{"formula": "low-cristobalite SiO2(101) (single-silanol coverage: 4.9 nm⁻²)", "case": "band of the Mo-O stretch of O bonded to Mo and Si (mixed with the Si-O stretch of O bonded to Mo and Si; one mode per cell) at the reacting site before the step O-MoCl4* + N2H4 → O-MoCl3(NHNH2)* + HCl (earlier: MoCl5 binds at O-H and loses Cl as HCl), cell covering 1.6 square nanometres", "xc": "PBEsol", "remark": "such values missed their lab check in r2SCAN+rVV10", "harmonic frequency ω [cm⁻¹]": 953}